Formula; Space group; Functional; Result
MgHg₅S₃Se₃; P3m1; DFT-HSE06; volume 27.1 Å³ per atom
MoRu₃; Pmm2; DFT-r2SCAN; energy of formation -0.02 eV per atom
GaSbO₃; R3m; DFT-PBEsol; mean electron mass 0.35 electron masses
WMo₂Pt; P4/mmm; EAM (force field); "shear modulus (Hill average) 32.01 GPa; Young's modulus (Hill average) 89.57 GPa; elastic constant C11 174.8 GPa; elastic constant C12 137.5 GPa; elastic constant C13 138.8 GPa; elastic constant C33 157.0 GPa"